{"formula": "orthorhombic ScIrSi2", "sg": "Pnma", "case": "193Ir Mössbauer spectrum", "xc": "r²SCAN", "quadrupole splitting (Ir) [mm/s]": -2.15, "field gradient Vzz (Ir) [×10²¹ V/m²]": -13.5, "field gradient's asymmetry (Ir)": 0.43}
{"formula": "MnNi14Ir", "sg": "Amm2", "case": "193Ir Mössbauer spectrum", "xc": "r²SCAN", "quadrupole splitting (Ir) [mm/s]": 0.24, "field gradient Vzz (Ir) [×10²¹ V/m²]": 1.55, "field gradient's asymmetry (Ir)": 0.30}
{"formula": "hexagonal Tc3Ir", "sg": "P63/mmc", "case": "193Ir Mössbauer spectrum", "xc": "r²SCAN", "quadrupole splitting (Ir) [mm/s]": -0.90, "field gradient Vzz (Ir) [×10²¹ V/m²]": -5.83, "field gradient's asymmetry (Ir)": 0.00}
{"formula": "tetragonal Sc2AuGe2", "sg": "P4/mbm", "case": "197Au Mössbauer spectrum", "xc": "r²SCAN", "quadrupole splitting (Au) [mm/s]": -0.38, "field gradient Vzz (Au) [×10²¹ V/m²]": -3.57, "field gradient's asymmetry (Au)": 0.00}
{"formula": "tetragonal BaIr2GaP", "sg": "I4mm", "case": "193Ir Mössbauer spectrum", "xc": "r²SCAN", "quadrupole splitting (Ir) [mm/s]": 2.31, "field gradient Vzz (Ir) [×10²¹ V/m²]": 14.4, "field gradient's asymmetry (Ir)": 0.51}
{"formula": "Y4AuTe3", "sg": "Cmmm", "case": "197Au Mössbauer spectrum", "xc": "r2SCAN+rVV10", "quadrupole splitting (Au) [mm/s]": 2.92, "field gradient Vzz (Au) [×10²¹ V/m²]": 27.0, "field gradient's asymmetry (Au)": 0.34}
{"formula": "tetragonal MnAg3Au4", "sg": "I4/mmm", "case": "197Au Mössbauer spectrum", "xc": "r²SCAN", "quadrupole splitting (Au) [mm/s]": 0.49, "field gradient Vzz (Au) [×10²¹ V/m²]": 4.15, "field gradient's asymmetry (Au)": 0.82}
{"formula": "tetragonal SrPdAuSn2", "sg": "P4/nmm", "case": "197Au Mössbauer spectrum", "xc": "r²SCAN", "quadrupole splitting (Au) [mm/s]": -0.46, "field gradient Vzz (Au) [×10²¹ V/m²]": -4.32, "field gradient's asymmetry (Au)": 0.00}
{"formula": "Ag6AuIn2", "sg": "C2/m", "case": "197Au Mössbauer spectrum", "xc": "r²SCAN", "quadrupole splitting (Au) [mm/s]": -0.85, "field gradient Vzz (Au) [×10²¹ V/m²]": -7.99, "field gradient's asymmetry (Au)": 0.19}
{"formula": "orthorhombic Ti2AuIn", "sg": "Pmmn", "case": "197Au Mössbauer spectrum", "xc": "r²SCAN", "quadrupole splitting (Au) [mm/s]": -0.98, "field gradient Vzz (Au) [×10²¹ V/m²]": -8.35, "field gradient's asymmetry (Au)": 0.83}
{"formula": "6H-perovskite Ba3MgIr2O9", "case": "193Ir Mössbauer spectrum", "xc": "r²SCAN", "quadrupole splitting (Ir) [mm/s]": 3.12, "field gradient Vzz (Ir) [×10²¹ V/m²]": 20.2, "field gradient's asymmetry (Ir)": 0.04}
{"formula": "trigonal AgMnIrO6", "sg": "P-31c", "case": "193Ir Mössbauer spectrum", "xc": "r²SCAN", "quadrupole splitting (Ir) [mm/s]": 0.27, "field gradient Vzz (Ir) [×10²¹ V/m²]": 1.72, "field gradient's asymmetry (Ir)": 0.00}
{"formula": "Sr2AuSi3", "sg": "Fmmm", "case": "197Au Mössbauer spectrum", "xc": "r²SCAN", "quadrupole splitting (Au) [mm/s]": 4.30, "field gradient Vzz (Au) [×10²¹ V/m²]": 40.5, "field gradient's asymmetry (Au)": 0.03}
{"formula": "monoclinic Cu3AuAl2", "sg": "C2/m", "case": "197Au Mössbauer spectrum", "xc": "r²SCAN", "quadrupole splitting (Au) [mm/s]": -0.59, "field gradient Vzz (Au) [×10²¹ V/m²]": -5.48, "field gradient's asymmetry (Au)": 0.37}
{"formula": "tetragonal BaNiIrAs2", "sg": "I-4m2", "case": "193Ir Mössbauer spectrum", "xc": "r²SCAN", "quadrupole splitting (Ir) [mm/s]": -0.03}
{"formula": "tetragonal CaIrPtSi2", "sg": "I-4m2", "case": "193Ir Mössbauer spectrum", "xc": "r²SCAN", "quadrupole splitting (Ir) [mm/s]": -1.78, "field gradient Vzz (Ir) [×10²¹ V/m²]": -11.5, "field gradient's asymmetry (Ir)": 0.00}
{"formula": "monoclinic Ba5Au2Zn5", "sg": "C2/m", "case": "197Au Mössbauer spectrum", "xc": "r²SCAN", "quadrupole splitting (Au) [mm/s]": 2.81, "field gradient Vzz (Au) [×10²¹ V/m²]": 25.5, "field gradient's asymmetry (Au)": 0.48}
{"formula": "HfAgAu", "sg": "P4/mmm", "case": "197Au Mössbauer spectrum", "xc": "r²SCAN", "quadrupole splitting (Au) [mm/s]": -0.30, "field gradient Vzz (Au) [×10²¹ V/m²]": -2.82, "field gradient's asymmetry (Au)": 0.00}
{"formula": "RuIr", "sg": "P-6m2", "case": "193Ir Mössbauer spectrum", "xc": "r²SCAN", "quadrupole splitting (Ir) [mm/s]": -0.19, "field gradient Vzz (Ir) [×10²¹ V/m²]": -1.25, "field gradient's asymmetry (Ir)": 0.00}
{"formula": "VNiIrGa", "sg": "I-4m2", "case": "193Ir Mössbauer spectrum", "xc": "r²SCAN", "quadrupole splitting (Ir) [mm/s]": -0.51, "field gradient Vzz (Ir) [×10²¹ V/m²]": -3.34, "field gradient's asymmetry (Ir)": 0.00}
{"formula": "orthorhombic FeRh4Ir", "sg": "Pmmm", "case": "193Ir Mössbauer spectrum", "xc": "r²SCAN", "quadrupole splitting (Ir) [mm/s]": -0.16, "field gradient Vzz (Ir) [×10²¹ V/m²]": -0.97, "field gradient's asymmetry (Ir)": 0.74}
{"formula": "hexagonal La2IrAl3", "sg": "P63/mmc", "case": "193Ir Mössbauer spectrum", "xc": "r²SCAN", "quadrupole splitting (Ir) [mm/s]": 0.78, "field gradient Vzz (Ir) [×10²¹ V/m²]": 5.05, "field gradient's asymmetry (Ir)": 0.00}
{"formula": "monoclinic YIrZn11", "sg": "C2/m", "case": "193Ir Mössbauer spectrum", "xc": "r²SCAN", "quadrupole splitting (Ir) [mm/s]": -0.37, "field gradient Vzz (Ir) [×10²¹ V/m²]": -2.41, "field gradient's asymmetry (Ir)": 0.25}
{"formula": "orthorhombic IrPd", "sg": "Pmmn", "case": "193Ir Mössbauer spectrum", "xc": "r²SCAN", "quadrupole splitting (Ir) [mm/s]": 0.69, "field gradient Vzz (Ir) [×10²¹ V/m²]": 4.40, "field gradient's asymmetry (Ir)": 0.34}
{"formula": "orthorhombic VMnCoIr", "sg": "Pmmm", "case": "193Ir Mössbauer spectrum", "xc": "r²SCAN", "quadrupole splitting (Ir) [mm/s]": 1.84, "field gradient Vzz (Ir) [×10²¹ V/m²]": 10.9, "field gradient's asymmetry (Ir)": 0.76}
{"formula": "tetragonal YTaIr2Al", "sg": "I-4m2", "case": "193Ir Mössbauer spectrum", "xc": "r²SCAN", "quadrupole splitting (Ir) [mm/s]": -3.90, "field gradient Vzz (Ir) [×10²¹ V/m²]": -23.4, "field gradient's asymmetry (Ir)": 0.70}
{"formula": "tetragonal Y2CoIrB2N2", "sg": "P-4m2", "case": "193Ir Mössbauer spectrum", "xc": "r²SCAN", "quadrupole splitting (Ir) [mm/s]": 4.21, "field gradient Vzz (Ir) [×10²¹ V/m²]": 27.3, "field gradient's asymmetry (Ir)": 0.00}
{"formula": "tetragonal Pd5AuGe", "sg": "P4/mmm", "case": "197Au Mössbauer spectrum", "xc": "r²SCAN", "quadrupole splitting (Au) [mm/s]": 0.28, "field gradient Vzz (Au) [×10²¹ V/m²]": 2.61, "field gradient's asymmetry (Au)": 0.00}
{"formula": "monoclinic Rb2Au2P2S6", "sg": "C2/m", "case": "197Au Mössbauer spectrum", "xc": "r2SCAN+rVV10", "quadrupole splitting (Au) [mm/s]": -5.55, "field gradient Vzz (Au) [×10²¹ V/m²]": -52.3, "field gradient's asymmetry (Au)": 0.06}
{"formula": "hexagonal ZrAuAl", "sg": "P-6m2", "case": "197Au Mössbauer spectrum", "xc": "r²SCAN", "quadrupole splitting (Au) [mm/s]": 3.42, "field gradient Vzz (Au) [×10²¹ V/m²]": 32.2, "field gradient's asymmetry (Au)": 0.00}
{"formula": "K2AuH", "sg": "Cmcm", "case": "197Au Mössbauer spectrum", "xc": "r2SCAN+rVV10", "quadrupole splitting (Au) [mm/s]": 2.06, "field gradient Vzz (Au) [×10²¹ V/m²]": 19.4, "field gradient's asymmetry (Au)": 0.09}
{"formula": "tetragonal Ca2IrInC", "sg": "P4/mmm", "case": "193Ir Mössbauer spectrum", "xc": "r²SCAN", "quadrupole splitting (Ir) [mm/s]": -10.83, "field gradient Vzz (Ir) [×10²¹ V/m²]": -70.3, "field gradient's asymmetry (Ir)": 0.00}